Calculated properties

Q: What does RPBE on rescaled rev-vdW-DF2 geometries give for subsurface interstitial Si under the Al/Sc-terminated Al3Sc(111) surface (1.1 Si atoms/nm², most stable site 2.15 to 4.3 Å deep) (remark: the same calculation in rev-vdW-DF2 missed its lab check on pure metals; a host atom moved far off its site; metastable, as a structure with a displaced host atom lies over 1 eV lower)?
A: The absorption energy (Si taken from solid Si, negative if exothermic) is 1.83 eV and the E − E(Si on surface) is 2.18 eV.

Q: What does rev-vdW-DF2 give for O at a subsurface interstitial site of Rh(110) (1.6 O atoms/nm², most stable site up to 2.15 Å deep) (remark: this method missed its lab check on pure metals)?
A: The energy of absorption of oxygen with respect to gaseous H₂O minus H₂ (negative when exothermic) is 3.20 eV and the E − E(O on surface) is 3.09 eV.

Task: estimate the BEEF-vdW on rescaled rev-vdW-DF2 geometries result for interstitial N in the subsurface of Al/Ni-terminated NiAl(110) (1.4 N atoms/nm², most stable site 2.15 to 4.3 Å deep) (remark: the same calculation in rev-vdW-DF2 missed its lab check on pure metals).
Answer: nitrogen absorption energy (gas reference: NH₃ minus 3/2 H₂, negative for exothermic uptake) 2.32 eV and E − E(N on surface) 1.57 eV

Task: estimate the BEEF-vdW on rescaled rev-vdW-DF2 geometries result for interstitial C in the subsurface of Al/Rh-terminated RhAl(110) (1.3 C atoms/nm², most stable site up to 2.15 Å deep) (remark: the same calculation in rev-vdW-DF2 missed its lab check on pure metals).
Answer: absorption energy E_abs (C from gaseous CH₄ minus 2 H₂, negative values exothermic) 4.04 eV and E − E(C on surface) 0.84 eV

Q: What does BEEF-vdW on rescaled rev-vdW-DF2 geometries give for interstitial H in the subsurface of Si-terminated PtSi(011) (axes b < a < c, 1.3 H atoms/nm², most stable site 2.37 to 4.73 Å deep) (remark: the same calculation in rev-vdW-DF2 missed its lab check on pure metals)?
A: The hydrogen absorption energy E_abs referenced to gas-phase 1/2 H₂ (negative values are exothermic) is 1.57 eV.

Q: What does r²SCAN+rVV10 on rescaled rev-vdW-DF2 geometries give for subsurface interstitial P under the Si-terminated MnP-type RhSi(011) surface (axes b < a < c, 1.3 P atoms/nm², most stable site 2.15 to 4.3 Å deep) (remark: the same calculation in rev-vdW-DF2 missed its lab check on pure metals; a whole plane shifted sideways, so it may depend on the slab's size; metastable, as a structure with a displaced host atom lies lower)?
A: The phosphorus absorption energy (gas reference: PH₃ minus 3/2 H₂, negative for exothermic uptake) is 2.30 eV and the E − E(P on surface) is 3.24 eV.

Q: What does RPBE on rescaled rev-vdW-DF2 geometries give for N at a subsurface interstitial site of Ru(10-10) (1.4 N atoms/nm², most stable site up to 2.15 Å deep) (remark: the same calculation in rev-vdW-DF2 missed its lab check on pure metals)?
A: The nitrogen absorption energy (gas reference: NH₃ minus 3/2 H₂, negative for exothermic uptake) is 2.15 eV and the E − E(N on surface) is 1.69 eV.

Task: estimate the RPBE on rescaled rev-vdW-DF2 geometries result for subsurface interstitial N under the stepped Mo(321) surface (1.8 N atoms/nm², most stable site up to 2.15 Å deep) (remark: the same calculation in rev-vdW-DF2 missed its lab check on pure metals).
Answer: nitrogen absorption energy (gas reference: NH₃ minus 3/2 H₂, negative for exothermic uptake) 1.31 eV and E − E(N on surface) 1.64 eV

Q: What does BEEF-vdW on rescaled rev-vdW-DF2 geometries give for interstitial O in the subsurface of Si-terminated Mo₃Si(110) (1.5 O atoms/nm², most stable site 2.15 to 4.3 Å deep) (remark: the same calculation in rev-vdW-DF2 missed its lab check on pure metals)?
A: The energy of absorption of oxygen with respect to gaseous H₂O minus H₂ (negative when exothermic) is 2.61 eV and the E − E(O on surface) is 3.15 eV.

Task: estimate the BEEF-vdW on rescaled rev-vdW-DF2 geometries result for S at a subsurface interstitial site of Ir(111) (1.7 S atoms/nm², most stable site 2.15 to 4.3 Å deep) (remark: the same calculation in rev-vdW-DF2 missed its lab check on pure metals; a host atom moved far off its site).
Answer: energy of absorption of sulfur with respect to gaseous H₂S minus H₂ (negative when exothermic) 4.23 eV and E − E(S on surface) 6.34 eV

Q: What does r²SCAN+rVV10 on rescaled rev-vdW-DF2 geometries give for subsurface interstitial O under the Al-terminated RuAl(100) surface (1.4 O atoms/nm², most stable site 2.15 to 4.3 Å deep) (remark: the same calculation in rev-vdW-DF2 missed its lab check on pure metals)?
A: The energy of absorption of oxygen with respect to gaseous H₂O minus H₂ (negative when exothermic) is 1.46 eV and the E − E(O on surface) is 2.61 eV.

Q: What does rev-vdW-DF2 give for subsurface interstitial P under the Al-terminated γ-TiAl(110) surface (indices of the four-atom cell, 1.5 P atoms/nm², most stable site 2.15 to 5 Å deep) (remark: this method missed its lab check on pure metals; metastable, as a structure with a displaced host atom lies over 1 eV lower)?
A: The phosphorus absorption energy (gas reference: PH₃ minus 3/2 H₂, negative for exothermic uptake) is 0.84 eV and the E − E(P on surface) is 2.35 eV.

Q: What does RPBE on rescaled rev-vdW-DF2 geometries give for interstitial H in the subsurface of Al-terminated Al₃Ti(110) (1.4 H atoms/nm², most stable site up to 2.15 Å deep) (remark: the same calculation in rev-vdW-DF2 missed its lab check on pure metals)?
A: The hydrogen absorption energy E_abs referenced to gas-phase 1/2 H₂ (negative values are exothermic) is 0.29 eV and the E − E(H on surface) is 0.28 eV.

Q: What does r²SCAN+rVV10 on rescaled rev-vdW-DF2 geometries give for O at a subsurface interstitial site of Pt(111) (2.1 O atoms/nm², most stable site up to 2.15 Å deep) (remark: the same calculation in rev-vdW-DF2 missed its lab check on pure metals)?
A: The energy of absorption of oxygen with respect to gaseous H₂O minus H₂ (negative when exothermic) is 3.76 eV and the E − E(O on surface) is 2.70 eV.

Q: What does r²SCAN+rVV10 on rescaled rev-vdW-DF2 geometries give for subsurface boron occupying an interstitial position in Si-terminated tetragonal MoSi₂(112) (1.2 B atoms/nm², most stable site up to 2.15 Å deep) (remark: the same calculation in rev-vdW-DF2 missed its lab check on pure metals)?
A: The boron absorption energy (gas reference: BH₃ minus 3/2 H₂, negative for exothermic uptake) is -0.45 eV and the E − E(B on surface) is -0.62 eV.

Task: estimate the r²SCAN+rVV10 on rescaled rev-vdW-DF2 geometries result for subsurface interstitial S under the Al/Ir-terminated IrAl(110) surface (2.0 S atoms/nm², most stable site 2.15 to 4.3 Å deep) (remark: the same calculation in rev-vdW-DF2 missed its lab check on pure metals; a whole plane shifted sideways, so it may depend on the slab's size).
Answer: energy of absorption of sulfur with respect to gaseous H₂S minus H₂ (negative when exothermic) 5.96 eV and E − E(S on surface) 7.53 eV